Calculated properties

| compound | symmetry | theory | result |
|---|---|---|---|
| NiNp3O10 | P-1 | r2SCAN+U | energy above the hull (EAH) 0.0 meV atom⁻¹; density ρ 7.79 g/cm³ |
| AgAu2Zn6 | C2/m | DFT-r2SCAN | cell volume per atom 15 A^3/atom |